r²SCAN predicts that one impact of a neutral 25 eV Ar atom on tetragonal α-cristobalite SiO2(101) with single silanols (4.9 per square nanometre) and 2.5 added HCl per square nanometre (incident along the normal, on a line that passes 1.64 Å from O 0.3 Å below the top and 1.97 Å from H at the top, slab at 0 K) (remark: not checked against measurements; a longer run might end differently; one trajectory, not a mean) has a total-energy difference, final state (relaxed slab, departed species at rest) minus initial state (undisturbed slab, free projectile) of 1.09 eV.
HSE06 predicts that La on Hf's site next to Ta on Hf's site in HfO2 (Pca21) (charge -3, spin 1/2, about C1 symmetry, nucleus: Hf with 7 O at 2.05 to 2.20 Å, 3.44 Å from the atom with the most spin) (remark: the electron may be partly the host's own) has an integrated spin magnetization in the atom's Voronoi volume of 0.007 electrons, a s-projected spin magnetization within the atom's PAW sphere of 0.001 electrons and an atomic d spin population ρd (PAW sphere) of 0.007 electrons.